First-principles data

Crystal & Case & Theory & Remark & Result \\
\hline
splitting of a free AsOBr₂ molecule into neutral AsBr₂ and O fragments & - & PBE0-D3(BJ)//ωB97X-D3(BJ) & not checked against measurements & bond dissociation energy at 0 K 3.30 eV \\
near-interface regular Ge-Ge bond in GeO$_{2}$ on Ge(001) & 1.1 Å into the Ge from interface 1, total charge 0, reaction: Ge-Ge + H2 → Ge-H + H-Ge & r²SCAN & one path at one site in one model; not checked against measurements & energy of the transition state with respect to the neutral site plus free H$_{2}$ 2.84 eV; relative energy of the final state (zero: separated neutral site and H$_{2}$ gas molecule) 1.34 eV \\
reaction CH$_{2}$NC* → CH$_{2}$* + CN* on Ru/Si-terminated CsCl-type RuSi(110) & - & r²SCAN+rVV10//rev-vdW-DF2 & the same calculation in rev-vdW-DF2 missed its lab check & barrier height from the adsorbed reactant to the transition state 1.00 eV \\
the reaction CH2NC(CH3)NC* → CH3CNCH2* + CN* on Ni-terminated δ-Ni2Si(100) (axes b < a < c) & - & harmonic transition-state theory on rev-vdW-DF2 & this method missed its lab check on barriers & log10 k$_{f}$(200 °C) in s⁻¹ 6.5; log10 k$_{f}$(300 °C) in s⁻¹ 7.7; log10 k$_{f}$(400 °C) in s⁻¹ 8.5; log10 k$_{b}$ (s⁻¹ per site, unit coverages) at 300 °C 2.7 \\
gas-phase dissociative ionization e⁻ + MoCp2F2 → MoCpF2 + Cp⁺ + 2 e⁻ & - & PBE0-D3(BJ)//ωB97X-D3(BJ) & not checked against measurements; a ground state's spin is unsure & thermodynamic energy threshold E$_{thr}$ at 0 K 10.63 eV \\
Si–Cl bond-breaking reaction of SiH(SiH$_{3}$)$_{2}$–Cl, a cluster model for Si following halogen-based etching, with HF$_{2}$⁻(aq) & 1 M etchant, 3 more waters treated explicitly, associative channel & PBE0-D3(BJ)/SMD//B3LYP-D4 & this method missed its lab check; no saddle was found, so a constrained structure stands in for it & Gibbs free energy of the first transition state (Si-F bond formation and H transfer) relative to the separated reactants at 25 °C 32.2 kJ mol⁻¹; Gibbs energy at 25 °C of the second transition state, where the silicon–chlorine bond breaks, referenced to infinitely separated reactants 40.8 kJ mol⁻¹ \\
outward diffusion of O at the Nb(110) surface & 1.6 O atoms/nm², from its most stable site up to 2.15 Å deep to that on the surface & rev-vdW-DF2 & - & energy barrier for the entire pathway, neglecting zero-point vibrational energy 0.30 eV; ΔZPE‡ -0.02 eV; preexponential factor A at 300 °C 6.5e+12 s⁻¹ \\
clean AlN(000-1)-2×2 with Al adatoms & reaction In(CH3)3(g) → In(CH3)2* + CH3* (dissociative adsorption; In(CH3)2 goes to the N rest atom and CH3 to the Al adatom) at an adatom and the nearest rest atom (bare Al and bare N), 1.00 nm² cell & RPBE//r²SCAN+rVV10 & not checked against measurements & energy of reaction from isolated reactants to product, at the best site identified -1.60 eV \\